Task: estimate the DFT-LDA result for ZrTiS$_6$ (Pm, #6) (remark: doubtful: it includes the strain energy of another functional's geometry).
Answer: mixing enthalpy with respect to P21/m TiS$_3$ and P21/m ZrS$_3$ 18.19 meV/atom